Simulation summary

| formula | space group | method | total energy with respect to the C2/m configuration with 42% unlike-atom pairs [meV/atom] |
|---|---|---|---|
| Mg3ZnO4 | C2/c | rigid-ion Morse (force field) | -0.011 |
| orthorhombic Y3InN4 | Cmmm, orthorhombic | r2SCAN | 1.270 |